Compound	Symmetry	Case	Functional	Remark	Result
surface reaction cyclo[CH(SiH3)CHCHCHCH]* → (C5H5)* + SiH3* over the Si-terminated (10-12) plane of TaSi2	-	-	harmonic transition-state theory on optB88-vdW//rev-vdW-DF2	the same calculation in rev-vdW-DF2 missed its lab check on barriers; an adsorbed state has a lower form, perhaps behind a barrier	log₁₀ of the forward rate constant kf (s⁻¹) at 200 °C 9.0; log₁₀ of the forward rate constant kf (s⁻¹) at 300 °C 9.7; log₁₀ of the forward rate constant kf (s⁻¹) at 400 °C 10.2
wurtzite cadmium selenide	P6_3mc	aluminum substituting for cadmium (Al_Cd), growth conditions chosen to minimise the dopant's formation energy, chemical potentials of -0.44 eV (Al) and 0 eV (Cd) referenced to the elements	r2SCAN+rVV10 with HSE06 band edges	not checked against measurements	formation energy (charge +1, Fermi level at VBM) -1.36 eV; E_form (EF at midgap) -0.56 eV
HfZrO4	Pc	Si on Hf's site, polar orthorhombic phase, Hf and Zr in alternate (001) planes, charge 0, atom: O with 1 Si at 1.71 Å, 2 Zr at 2.17 to 2.37 Å and 1 Hf at 2.22 Å, 1.7 Å from the defect	r2SCAN ΔSCF	such values missed their lab check	O 1s BE shift referenced to the same crystallographic site in the pristine host 1.65 eV; O 1s core-level shift with respect to the site-averaged pristine bulk value 1.43 eV; initial-state component of the oxygen 1s XPS chemical shift, referenced to the same crystallographic site in the defect-free host 1.14 eV; final-state term of the O 1s CLS (referenced to the equivalent site in the defect-free bulk) 0.51 eV
wurtzite aluminum nitride	P6_3mc	nitrogen-on-aluminum antisite (N_Al), M_tot = 2 μ_B at q = -2, M_tot = 1 μ_B at q = -3, metastable state at q = -3	DFT-HSE06	such barriers missed their lab check, and real ones can be far lower	classical activation energy for electron capture at charge -2, from the CC diagram 0.00 eV; Marcus barrier height for electron trapping at the defect with charge -2 0.00 eV; Marcus barrier for valence-band hole capture by the -3 charge state 1.28 eV
one Ni atom on free-standing monolayer 1H-WS2 with two S vacancies, one in each face and as close as they can be	-	where it lands, in a periodic sheet of 79 atoms	HSE06+rVV10 on r2SCAN+rVV10 geometries	-	E_HOMO − E_vac (atom side) -6.03 eV; E_LUMO − E_vac (atom side) -4.10 eV
NiSi2 (nickel disilicide)	-	close-packed B-type step (triangular microfacet) on the (111) surface, fluorite phase, stoichiometric monolayer step from vicinal (331), unreconstructed 7.7 Å terraces topped by an intact Si-Ni-Si triple layer, PBEsol-preferred edge termination at the middle of the chemical potential range, its most undercoordinated atom Ni with 6 neighbors	LDA on rescaled PBEsol geometries	the same calculation in r2SCAN+rVV10 missed its lab check	E_step per period along the step 444 meV; step formation energy β per unit length 117.0 meV/Å
non-crystalline Si3N4 with 4.3 surface NH2 and 4.3 surface NH per square nanometer	-	bis(ethylcyclopentadienyl)ruthenium adsorbed on a full inhibitor layer of trichloro(propyl)silane (bound by Si(nPr)Cl3 + H* → SiC3H7Cl2* + HCl; 2.6 per nm²), 10 Pa gas pressure, 1.16 nm² cell	transition-state theory on optB88-vdW//r2SCAN+rVV10	not checked against measurements; one patch of a glass that a learned potential made; the slab has a lower form; with estimated vibrations	common logarithm of the fraction of sites occupied by the intact molecule at equilibrium at 250 °C, disregarding reactions -3.8
SiH4_ads on nickel (111)	-	-	optB88-vdW//rev-vdW-DF2	the same calculation in rev-vdW-DF2 missed its lab check; some starts fell apart, so it may be short-lived	binding energy to the surface (negative if bound) -1.59 eV
wurtzite gallium nitride	P6_3mc	pair made of a gallium vacancy and silicon substituting for gallium (V_Ga–Si_Ga), charge 0, spin 1, about C1 symmetry, nucleus: Ga with 4 N at 1.93 to 1.95 Å, 3.89 Å from the atom with the most spin	DFT-HSE06	the ground state is unsure; the isotropic part lacks core polarization	principal value of A(⁶⁹Ga) closest to zero -44.8 MHz; gallium-69 hyperfine parameter along the principal axis of second-strongest coupling -49.3 MHz; ⁶⁹Ga A-tensor eigenvalue of largest magnitude -50.8 MHz
Co(0001) (clean surface)	-	surface Co atom (bonded to 9 Co, and to C of the adsorbate; level with the adsorbate-free surface's top heavy atom; one of 3 alike) beside reacted SiMe3Cl (split into C2H6Si (on Co), CH3 (on Co) and Cl (on Co)), adsorption density 1.19 nm⁻²	PBEsol ΔSCF on r2SCAN+rVV10 geometries	its lab check passed, but had no case like this; other products may be lower; about the mean of a spin-split line	ΔEB(Co 2p3/2) relative to the substrate line -0.14 eV
gaseous Ir(thd)⁺	-	doublet, cation of: (2,2,6,6-tetramethyl-3,5-heptanedionato)iridium	ωB97X-D3(BJ)	-	charge on the Ir atom from Hirshfeld population analysis (HPA) 0.66 e; Hirshfeld charge on the 2,2,6,6-tetramethyl-3,5-heptanedionato ligand 0.34 e; Hirshfeld spin population on the Ir atom 0.99; Hirshfeld spin population on the 2,2,6,6-tetramethyl-3,5-heptanedionato ligand 0.01
one H2 molecule on freestanding O-doped porous graphene (pore of one missing six-atom ring, 6 substitutional O atoms at the rim)	-	-	HSE06-D3(BJ) on r2SCAN+rVV10 geometries	r2SCAN+rVV10 missed its lab check on the few such cases measured	physical adsorption energy (negative = energetically favorable) -0.070 eV